DFT results

HSE06 run on Pt2NiCu3 (space group I41/amd), (001) surface, 5.5 Å film finished: spin polarisation near the Fermi level = -27.48 %, largest spin moment on one atom = 1.522 μB
r²SCAN run on Sr4RuFe3O12 (space group P4/mmm) finished: spin polarisation near the Fermi level = 21.56 %, largest spin moment on one atom = 3.813 μB
HISS run on SmAgPb (space group P6_3mc) finished: spin polarisation near the Fermi level = 68.95 %, largest spin moment on one atom = 5.157 μB
r²SCAN run on Nb2Co3Cu (space group R-3m), neutral antisite Co on the Nb sublattice (Co_Nb), 24-atom cell finished: spin polarisation near the Fermi level = -4.01 %, largest spin moment on one atom = 1.765 μB
PBEsol run on Fe2IrAl3 (space group P4/mmm), (110) slab, 4.1 Å film finished: spin polarisation near the Fermi level = -36.72 %, largest spin moment on one atom = 2.198 μB
r²SCAN+D3(BJ)-ATM run on Li2RuBr6 (space group P-31m), sheet, 2 layers finished: spin polarisation near the Fermi level = -100 %, largest spin moment on one atom = 1.453 μB
PBEsol run on Ni2In3 (space group P-3m1), Mn on the In site (Mn_In) (11-fold site), 1 in 18 finished: spin polarisation near the Fermi level = -0.27 %, net spin moment of the cell = 4.094 μB, largest spin moment on one atom = 3.736 μB
HSE06 run on YCo3Ga2 (space group P6/mmm), neutral Ga self-interstitial (Ga_i), 36-atom cell (remark: doubtful) finished: spin polarisation near the Fermi level = 31.48 %, net spin moment of the cell = 25.43 μB, largest spin moment on one atom = 1.807 μB
r²SCAN run on MnCo5Al4 (space group P4/mmm), neutral Co vacancy (site 1 of 3), 40-atom cell (remark: doubtful) finished: spin polarisation near the Fermi level = 22.36 %, net spin moment of the cell = 20 μB
r²SCAN run on K2TiSnO6 (space group P4mm), Zr on the Ti site (Zr_Ti), 1 in 4 finished: spin polarisation near the Fermi level = -72.79 %
PBEsol run on Co2CuAl3 (space group P4/mmm), (110) slab, 4.0 Å film (remark: doubtful) finished: spin polarisation near the Fermi level = -36.85 %
optPBE-vdW run on FeNiSnO4 (space group Imma), Bi substituting for Fe, 1 in 4 finished: spin polarisation near the Fermi level = -24.76 %, net spin moment of the cell = 4.867 μB, largest spin moment on one atom = 3.434 μB
PBEsol run on Cr2Hf2C3 (space group R3m), Sc on the Hf site (Sc_Hf) (3-fold site), 12.5% Sc (remark: doubtful: the result may have an error that comes from the set-up or the analysis) finished: spin polarisation near the Fermi level = -24.66 %, net spin moment of the cell = 0.438 μB
r²SCAN run on CoCu (space group R-3m), (11-20) slab, 3.7 Å film (remark: doubtful) finished: spin polarisation near the Fermi level = -50.21 %
PBEsol run on MnSe (space group R-3m), neutral Se vacancy (site 1 of 2), 24-atom cell (remark: not the ground state) finished: spin polarisation near the Fermi level = -7.05 %, net spin moment of the cell = 44.38 μB, largest spin moment on one atom = 3.923 μB
r²SCAN+rVV10 run on Hf2MnO3 (space group P-62c) (remark: doubtful) finished: spin polarisation near the Fermi level = 55.29 %
mBEEF run on CrAg8 (space group I4/mmm), neutral Ag vacancy (next to 11 Ag and 1 Cr), 27-atom cell (remark: doubtful) finished: spin polarisation near the Fermi level = -10.16 %
LDA run on IrNi5CuAu (space group Immm) (remark: doubtful: the smearing may have much effect on the result) finished: spin polarisation near the Fermi level = -5.39 %, largest spin moment on one atom = 0.089 μB
r²SCAN run on Zr2MnRh (space group P4/mmm), (110) slab, 6.8 Å film finished: spin polarisation near the Fermi level = -38.62 %, largest spin moment on one atom = 3.547 μB
r²SCAN run on C15 LaRh2 (space group Fd-3m), Fe substituting for Rh, 1 in 16 finished: spin polarisation near the Fermi level = -10.00 %, net spin moment of the cell = 3.342 μB, largest spin moment on one atom = 3.147 μB
r²SCAN+rVV10 run on ZrTi2V2N5 (space group I4/mmm), (110) surface, 6.4 Å film (remark: doubtful) finished: spin polarisation near the Fermi level = 3.26 %
r²SCAN+rVV10 run on RhPd4Ni4 (space group I4/mmm), (110) slab, 11.2 Å film (remark: doubtful) finished: spin polarisation near the Fermi level = -64.52 %
r²SCAN run on FeGeO3 clinopyroxene finished: spin polarisation near the Fermi level = -94.40 %, largest spin moment on one atom = 3.598 μB
BEEF-vdW run on Co2Pd2Ni3 (space group R3m), Rh on the Co site (Rh_Co) (next to 6 Co, 3 Ni and 3 Pd), 25% Rh finished: spin polarisation near the Fermi level = -55.38 %, net spin moment of the cell = 10.77 μB, largest spin moment on one atom = 1.859 μB